Computed values

LiNi2FeO4 (No. 123) by r2SCAN+U → ΔEf -1.53 eV per atom
langasite-type Ba3Zn3(TeO6)(PO4)2 by HSE → ΔEf -2.31 eV per atom
FeOsF6 (No. 2) by r2SCAN+U → ΔEf -2.12 eV per atom
CuClF (No. 4) by r²SCAN → ΔEf -1.22 eV per atom
V2O3 (vanadium trioxide) (No. 15) by r2SCAN+U → ΔEf -2.52 eV per atom; vs expt.: V2O3 (R-3c): formation enthalpy = -1219.4 kJ/mol (298 K)
Cs7Ni2F11 (No. 65) by r2SCAN+U → ΔEf -2.71 eV per atom
HfIrBe (P-62m) by GGA-PBEsol → ΔEf -0.81 eV per atom
Zr4CoP (P4/mcc) by r²SCAN → ΔEf -0.62 eV per atom